Calculated properties

NbKO₂F₂ (space group P2₁/m) was studied in DFT-r2SCAN, where its electron effective mass along [010] equals 0.44 m0 and its electron effective mass along [100] equals 15 m0. PuScO₃ (space group Pnma) was studied in DFT-r2SCAN, where its Nv at room temperature equals 1.1e+21 cm⁻³ and its valence-band separation Ev1 − Ev2 within the VBM spin channel equals 0.00 eV. Pd₄YGe₂ (space group P4₂/mnm) was studied in DFT-r2SCAN, where its lightness (L*) equals 79, its colour parameter a* equals 2, its CIELAB yellow-blue coordinate b* equals 3 and its chroma C* equals 3. SnCs₃PS₇ (space group P1̄) was studied in r2SCAN+rVV10 shifted to the HSE06 gap, where its optical absorption edge at 1 μm⁻¹ (direct transitions only) equals 3.40 eV, its computed energy difference ΔE (absorption onset minus band gap) equals 0.25 eV, its optical absorption edge at 10 μm⁻¹ (direct transitions only) equals 3.60 eV, its direct contribution to the absorption coefficient at 589 nm equals 0.00 per μm and its ideal solar cell efficiency for a 0.5 μm thick absorber with direct absorption only equals 1.7 %. WSr₃O₅Cl₂ (space group Cmcm) was studied in DFT-r2SCAN, where its 5d orbital population per W atom (occupied states) equals 3.1, its normalized first moment of the occupied W 5d projected density of states about the VBM equals -4.01 eV, its 2p orbital population per O atom (occupied states) equals 5.0, its normalized first moment of the occupied O 2p projected density of states about the VBM equals -2.08 eV, its 3p orbital population per Cl atom (occupied states) equals 5.8 and its normalized first moment of the occupied Cl 3p projected density of states about the VBM equals -1.91 eV. Within DFT-r2SCAN, TcCsF₅ (space group Imma) is found to have a heat of formation of -2.69 eV atom⁻¹. Mo4ZnGaC2 (space group P-6m2) was studied in DFT-r2SCAN, where its volume equals 13.2 Å^3/atom. Within DFT-r2SCAN, SnIr₆Mg₅ (space group Cmmm) is found to have a DOS at the Fermi level (SOC included) of 0.46 per eV per atom. Co₃Fe (space group Pm3̄m) was studied in DFT-r2SCAN, where its interband part of Im ε(ω) at a photon energy of 0.5 eV equals 29, its interband part of Im ε(ω) at a photon energy of 0.75 eV equals 35, its interband part of Im ε(ω) at a photon energy of 1 eV equals 32, its interband part of Im ε(ω) at a photon energy of 1.25 eV equals 26, its interband part of Im ε(ω) at a photon energy of 1.5 eV equals 25 and its interband part of Im ε(ω) at a photon energy of 2 eV equals 21. Nb₃Bi₅O₁₅ (space group Pnc2) was studied in r2SCAN+rVV10, where its 2p orbital population per O atom (occupied states) equals 4.9 and its normalized first moment of the occupied O 2p projected density of states about the VBM equals -2.90 eV. Co₂La₃Si₄ (space group C2/m) was studied in DFT-r2SCAN, where its worst-axis ρ0λ equals 43.0 ×10⁻¹⁶ Ω m². Within DFT-HSE06, ordered Cs₀.₅K₀.₅GaCl₄ (space group R3̄) is found to have a computed smallest direct gap of 6.23 eV and a computed band gap in the presence of spin-orbit coupling of 6.19 eV.